DFT results

When the reaction HCHO* → HCO* + H* on Ru/Si-terminated CsCl-type RuSi(110) is calculated with r2SCAN+rVV10//rev-vdW-DF2 (remark: the same calculation in rev-vdW-DF2 missed its lab check), the activation barrier from the adsorbed reactant is 0.54 eV and the energy of the transition state relative to the gas-phase reactant is -0.50 eV.
When the reaction MoO2Cl2 → MoOCl2* + O* at a full inhibitor layer of butylamine (bound by BuNH2 → C4H10N* + ½ H2; 5.9 per nm²), less one molecule per cell, on bare Mo(110) (1.54 nm² cell) is calculated with r2SCAN+rVV10 (remark: not checked against measurements; the top may be a constrained point on the way into the layer), the transition-state energy (relative to the separated reactants) is -0.83 eV and the shift of the transition-state energy by the inhibitor (inhibited less uninhibited surface, each at its best site) is 4.33 eV.
We ran r2SCAN+rVV10 on Ca-doped wurtzite ZnO with Ca on 25% of cation sites ((0001) film, -1% epitaxial strain, one Zn36Ca12O48 SQS supercell) (remark: this method missed its lab check) and found that its optical permittivity perpendicular to c is 3.92 and its optical permittivity along c is 3.97.
When Ca-doped polar orthorhombic Hf0.5Zr0.5O2 (Pca2₁) with Ca on 6.25% of cation sites and charge-compensating vacancies on 3.12% of O sites ((001) thin film under 0% epitaxial strain, equal biaxial, one Hf15Zr15Ca2O62 SQS supercell, single-domain, Cartesian 1 along the longest lattice vector of the polar cell, 3 along +P with fluorite as the zero of polarization) is calculated with DFT-PBEsol (remark: not checked against measurements), the piezoelectric constant d33,f of a clamped film (along its normal) is -3.08 pm/V.
When the vapor-phase conversion of SiBr4 and Si2H6 into SiHBr3 and SiH3SiH2Br by exchange of ligands is calculated with transition-state theory with Eckart tunneling on r2SCAN-D4//ωB97X-D3(BJ) (remark: not checked against measurements), the log10 of the rate constant in cm³ molecule⁻¹ s⁻¹ (100 °C, high-pressure limit) is -37.1, the log10 of the rate constant in cm³ molecule⁻¹ s⁻¹ (200 °C, high-pressure limit) is -32.3, the log10 of the rate constant in cm³ molecule⁻¹ s⁻¹ (300 °C, high-pressure limit) is -29.1 and the log10 of the rate constant in cm³ molecule⁻¹ s⁻¹ (400 °C, high-pressure limit) is -26.8.
We ran hybrid DFT (HSE06) on the Σ3 (0001) twin boundary in corundum Al2O3 (remark: from thin grains and few k-points, so it can be tenths of an eV off) and found that its calculated band gap is 7.95 eV, its highest occupied level relative to the bulk valence band maximum is 0.11 eV and its lowest empty level relative to the bulk conduction band minimum is -0.10 eV.
When the reaction of Si(OH)2F-NHSiH3 (SiN cluster model) with liquid water to break the Si-N bond (model with 3 extra explicit waters, reacting associatively in pure water) is calculated with LC-ωPBE-D3(BJ)/SMD//B3LYP-D4 (remark: this method missed its lab check; in ωB97M-V/SMD it lies below a neighboring minimum, so is no barrier from that side), the Gibbs energy of the second transition state relative to the separated reactants (H transfer, 25 °C) is 42.8 kJ/mol.
When the point defect F_i in indium gallium zinc oxide (InGaZnO4) in P2/m (Ga and Zn ordered in rows, charge 0, spin 1/2, about Cs symmetry, nucleus: Ga with 5 O at 1.90 to 2.00 Å, 2.0 Å from the atom with the most spin) is calculated with DD-PBE0 on HSE06 geometries (remark: the isotropic part lacks core polarization), the isotropic ⁶⁹Ga hyperfine coupling a is -117 MHz and the axial ⁶⁹Ga hyperfine coupling b (A∥ = a + 2b) is -2.83 MHz.
We ran transition-state theory on optB88-vdW//r2SCAN+rVV10 on (cyclopentadienyl)tris(dimethylamido)hafnium adsorbed on a full inhibitor layer of isopropanol (bound by iPrOH → C3H7O* + ½ H2; 4.0 per nm²), less one molecule per cell, on clean (110) surface of tungsten (1.48 nm² supercell) (remark: not checked against measurements; with estimated vibrations) and found that its Arrhenius activation energy of molecular desorption (250 °C) is 0.82 eV, its log10 of the rate constant of molecular desorption in s⁻¹ (150 °C) is 9.4, its log10 of the rate constant of molecular desorption in s⁻¹ (250 °C) is 11.2 and its log10 of the rate constant of molecular desorption in s⁻¹ (350 °C) is 12.5.
When anatase TiO2 with 2 Ga for Ti and 1 O vacancy in 8 formula units (lowest arrangement found, stress-free, space group C2/m) is calculated with DFT-PBEsol (remark: not checked against measurements; the anatase cell is probably only metastable), the lowest zone-center optical phonon (23-atom cell, no LO-TO splitting) is 59 cm-1 and the highest zone-center optical phonon (23-atom cell, no LO-TO splitting) is 918 cm-1.
When the 180° domain wall on (010) in polar orthorhombic (Pca21) ZrO2 (with the tetragonal pattern kept and the polar layers in register) is calculated with DFT-PBEsol (remark: not checked against measurements), the wall energy is 297.8 mJ/m², the barrier for the whole wall to move one step (with oxygen staying in its cation tetrahedron) is 30.1 mJ/m² and the change in polarization across the wall (with oxygen staying in its cation tetrahedron) is 108.8 μC/cm².
We ran r2SCAN+rVV10 on r2SCAN geometries on an extra Na atom in amorphous La2Si2O7 (charge +1, Fermi level at mid-gap, mean over cells' lowest sites) (remark: not checked against measurements; a learned potential made the glass) and found that its solution energy (against bulk Na) is -2.03 eV and its solution energy (against a free Na atom) is -3.17 eV.
We ran PBE0-D3(BJ)//ωB97X-D3(BJ) on the gas-phase dissociative ionization e⁻ + SbH2(tBu) → SbH2⁺ + tBu + 2 e⁻ (remark: not checked against measurements) and found that its thermochemical threshold energy at 0 K is 10.68 eV.
We ran harmonic transition-state theory on optB88-vdW//rev-vdW-DF2 on C2H4(a) → CH2CH(a) + H(a) on the Si-terminated (112) face of the tetragonal polymorph of WSi2 (remark: the same calculation in rev-vdW-DF2 missed its lab check on barriers) and found that its log10 of the forward rate constant in s⁻¹ (200 °C) is 1.3, its log10 of the forward rate constant in s⁻¹ (300 °C) is 3.3, its log10 of the forward rate constant in s⁻¹ (400 °C) is 4.7, its log10 of the backward rate constant in s⁻¹ (300 °C, per site at unit coverages) is 3.5 and its log10 of the reaction probability per collision from the gas (300 °C) is -2.4.
We ran ωB97X-D3(BJ) on gaseous Ru(C2Me2)(CO)4 (name: (2-butyne)tetracarbonylruthenium) and found that its zero-point energy is 3.278 eV.
We ran DFT (r2SCAN) on In_Si-Si_i in Si (minimum-energy configuration at every charge state) and found that its lowest principal value of the elastic dipole (positive if it expands the crystal) (charge 0) is 9.5 eV, its middle principal value of the elastic dipole (positive if it expands the crystal) (charge 0) is 9.9 eV and its highest principal value of the elastic dipole (positive if it expands the crystal) (charge 0) is 16.8 eV.
When Mo(CO)6 on amorphous SiO2 bearing 4.1 nm⁻² F (non-dissociative adsorption, θ = 0.69 nm⁻²) is calculated with r2SCAN+rVV10 (remark: one small patch, and a learned potential made the glass; the surface is metastable, as it has a lower form), the shortest nonbonded distance from adsorbate O to surface Si is 3.18 Å and the largest change in Mo-C bond length on adsorption is -0.011 Å.
We ran r2SCAN+rVV10 on the ligand transfer O* + COCl2 → O-COCl* + Cl*, which hands Cl to a top Zn atom (originally bonded to 3 O) on unmodified (10-10) surface of B4-type (wurtzite) ZnO (1.34 nm² surface cell) and found that its Bader charge of the reacting Zn atom at the transition state is 1.26 e, its Bader charge of the reacting O atom at the transition state is -1.18 e, its Bader charge of the reacting C atom at the transition state is 1.39 e and its Bader charge of the reacting Cl atom at the transition state is -0.15 e.
When Lu-doped polar orthorhombic Hf0.5Zr0.5O2 (Pca2₁) with Lu on 6.25% of cation sites and charge-compensating vacancies on 1.56% of O sites (zero stress, single Hf15Zr15Lu2O63 SQS, homogeneous polarization switching via the tetragonal phase) is calculated with DFT (LDA) (remark: the same calculation in r2SCAN+rVV10 missed its lab check; real films switch at far lower fields), the intrinsic coercive field from the path's steepest slope (forward) is 10.1 MV/cm and the intrinsic coercive field from the path's steepest slope (backward) is 9.2 MV/cm.
When the point defect F_i in Cu in Fm-3m (ground-state configuration, F adjacent to 6 Cu) is calculated with DFT (r2SCAN), the Bader charge of F is -0.80 e and the Bader volume of F is 8.0 Å³.
We ran r2SCAN + T-matrix and Boltzmann transport on B on As's site in zinc-blende AlAs in F-43m (charge -2, no free-carrier scattering) (remark: this method missed its lab check on dopants that give free carriers; the defect's scattering is probably a little low) and found that its lattice thermal conductivity at 300 K (1e17 defects/cm³) is 100 W/(m K), its lattice thermal conductivity at 300 K (1e18 defects/cm³) is 98.7 W/(m K), its lattice thermal conductivity at 300 K (1e19 defects/cm³) is 86.6 W/(m K), its lattice thermal conductivity at 300 K (1e20 defects/cm³) is 50.9 W/(m K) and its lattice thermal conductivity at 300 K (1e21 defects/cm³) is 19.4 W/(m K).
We ran DFT-PBEsol on h-BN-like AlN with 33.3% Sc substitution on the cation sublattice, layers constrained to be planar (lattice-matched in plane to wurtzite (0001), biaxially strained by +3%, one SQS supercell (Al32Sc16N48)) (remark: not checked against measurements) and found that its energy relative to the wurtzite film is 34.1 meV per formula unit.
We ran TASK on an O vacancy near the interface of monoclinic HfO2 with its (001) face on amorphous SiO2 (d = 0.6 Å from interface 1 into a-SiO2, first shell 1 Hf / 1 Si) (remark: one site in one model; shallow levels aren't counted) and found that its stable charge with the Fermi level at the VBM of monoclinic HfO2 is 2 e and its stable charge with the Fermi level at the CBM of monoclinic HfO2 is -1 e.
We ran PBEsol on r2SCAN geometries on Zr_Al at the (112) APB in Ru-Al compound RuAl in Pm-3m (1/2[11-1] translation, with the structure then moved off ideal parallel to the fault plane) (remark: not checked against measurements) and found that its segregation energy (on the site nearest the fault plane, negative if bound) is 0.110 eV.
When an isolated neutral O–Ge atom pair (lowest electronic state found, relative to the separated-atom limit) is calculated with scalar-relativistic CCSD(T) (remark: not checked against measurements), the interaction energy (0.45 Å apart) is 700.6 eV, the interaction energy (0.5 Å apart) is 509.2 eV, the interaction energy (0.6 Å apart) is 285.7 eV, the interaction energy (0.7 Å apart) is 170.1 eV, the interaction energy (0.8 Å apart) is 103.2 eV and the interaction energy (0.9 Å apart) is 59.08 eV.
We ran DFT (r2SCAN) on Sn on Hf's site at the I2 stacking fault on (0001) in Hf in P63/mmc (remark: not checked against measurements) and found that its segregation energy (on the site nearest the fault plane, negative if bound) is -0.458 eV.
When ZnO (P63mc) with Sb on 2.08% of the Zn sites (8.8×10²⁰ cm⁻³) (periodic array of neutral dopants, at the undoped r2SCAN lattice, site symmetry 3m, no spin-orbit coupling) is calculated with DFT (r2SCAN) (remark: the same calculation in HSE06 missed its lab check; another form is close in energy, and other methods may prefer it), the Fermi level above the valence band edge is 2.325 eV, the rise of the absorption edge is 1.208 eV, the optical effective mass of the electrons is 0.481 m_e and the unscreened plasma energy is 1.59 eV.
When an isolated neutral As–Te atom pair (lowest electronic state found, relative to the separated-atom limit) is calculated with scalar-relativistic PBE0 (remark: not checked against measurements), the interaction energy (0.8 Å apart) is 510.6 eV, the interaction energy (0.9 Å apart) is 312.5 eV, the interaction energy (1 Å apart) is 195.7 eV, the interaction energy (1.1 Å apart) is 126.1 eV, the interaction energy (1.2 Å apart) is 82.81 eV and the interaction energy (1.3 Å apart) is 54.71 eV.
When an isolated neutral As–Bi atom pair (lowest electronic state found, relative to the separated-atom limit) is calculated with scalar-relativistic ωB97M-V (remark: not checked against measurements; lacks spin-orbit coupling, which matters here), the interaction energy (1.8 Å apart) is 4.332 eV, the interaction energy (2 Å apart) is -0.619 eV and the interaction energy (2.2 Å apart) is -2.358 eV.
When oxygen interstitial near the heterointerface of an amorphous HfO2 film on amorphous InGaZn4O7 (3.1 Å into the amorphous InGaZn4O7 from interface 1, bonded to 1 Ga + 1 In + 2 Zn at charge 0, bonded to 1 Ga + 1 In + 2 Zn at charge -2, Fermi level at the VBM of amorphous InGaZn4O7, against O2 molecules) is calculated with hybrid DFT (HSE06) (remark: one site in one model; includes a wider rearrangement of the stack; not checked against measurements), the formation energy (charge 0) is 0.48 eV, the formation energy (charge -1) is 2.68 eV and the formation energy (charge -2) is 4.32 eV.
When the reaction Hf(NEtMe)4 → HfC12H32N4(H)* (in which the surface's O-H bond parts, with what it took from the surface in brackets; Hf(NEtMe)4 = tetrakis(ethylmethylamido)hafnium) at a full inhibitor layer of trimethoxy(propyl)silane (bound by Si(nPr)(OMe)3 + H* → SiC5H13O2* + CH4O; 2.5 per nm²), less one molecule per cell, on OH-terminated amorphous HfO2 (6.7 OH nm⁻²) (in-plane cell area 1.19 nm², pressure of the gas 10 Pa) is calculated with transition-state theory on optB88-vdW//r2SCAN+rVV10 (remark: not checked against measurements; crowded by its periodic images; one patch of a glass that a learned potential made; with estimated vibrations), the log10 of the rate constant of the reaction from the adsorbed state in s⁻¹ (250 °C) is 7.1.
When the electron-induced dipolar dissociation of gaseous CHFI2 into F⁻ and CHI2⁺ is calculated with r2SCAN-D4//ωB97X-D3(BJ) (remark: not checked against measurements), the thermochemical threshold energy at 0 K is 8.83 eV.